Hg1 Te6 Zn5 [No. 8], ε_biax = -3% in the (100) plane | r²SCAN | lattice constant a 7.682 Å | lattice constant b 12.73 Å | lattice constant c 7.350 Å | density 6.304 g/cm³ | mean distance to the nearest neighbour 2.616 Å | shortest distance from Te to its first shell of neighbours 2.590 Å
ScPb2TaO6 [Amm2] | GGA-PBE | lattice constant a 8.183 Å | lattice constant b 5.849 Å | lattice constant c 5.950 Å | density 8.586 g/cm³ | mean distance to the nearest neighbour 2.057 Å | shortest distance from Sc to its first shell of neighbours 2.026 Å
Hf3Zr3C2N2 [Pm], +1.6% biaxial strain in the (010) plane | LDA | lattice constant a 5.708 Å | lattice constant b 3.209 Å | lattice constant c 8.119 Å | density 9.921 g/cm³ | mean distance to the nearest neighbour 2.238 Å | shortest distance from N to its first shell of neighbours 2.205 Å
Rh7Ni2Zn3C3 [Pmma] | GGA-PBE | lattice constant a 11.09 Å | lattice constant b 2.761 Å | lattice constant c 11.88 Å